Calculated properties

cubic ZnTe in F-43m, no. 216, under [100] uniaxial tensile stress by RPBE (remark: the same calculation in r2SCAN missed its lab check; in r2SCAN an instability sets in before the peak) → ideal tensile strength (first maximum of the true stress) 12.9 GPa
cubic CdS in F-43m, no. 216, under [111] uniaxial tensile stress by DFT (PBEsol) (remark: the same calculation in r2SCAN missed its lab check) → ideal tensile strength (first maximum of the true stress) 11.0 GPa
TiN in Fm-3m, ordered alloy with Cl on 1 of 8 N sites, neutral Ti8N7Cl cell of symmetry Fm-3m, in tension along [100], other stresses relaxed by RPBE (remark: not checked against measurements; earlier instabilities weren't tested; the pure host has one before its peak) → ideal tensile strength (first maximum of the true stress) 21.4 GPa, critical engineering strain εc at peak tensile stress 15 %, relative change in ideal tensile strength (ITS) compared with the undoped material -19.2 %
Ge3N4 in P63/m, β-Si3N4-type structure, in tension along [0001], other stresses relaxed by HSE06 on r²SCAN geometries (remark: the same calculation in r2SCAN missed its lab check) → ideal tensile strength (ITS) estimate at the critical strain from r2SCAN 42.0 GPa
cubic Cu in Fm-3m, no. 225, under [211] uniaxial tensile stress by RPBE (remark: the same calculation in r2SCAN missed its lab check; in r2SCAN an instability sets in before the peak) → ideal tensile strength (first maximum of the true stress) 11.8 GPa
CdSe in P63mc, wurtzite structure, in tension along [10-10], other stresses relaxed by DFT (PBEsol) (remark: the same calculation in r2SCAN missed its lab check) → ideal tensile strength (first maximum of the true stress) 7.60 GPa